Zn3CaO4 (I-42m), +1% strain along [100], no Poisson relaxation by GGA-PBEsol => mean electron mass 0.26 electron masses
tetragonal ReCsO4 (I41/amd) by GGA-PBE => mean electron mass 2.60 electron masses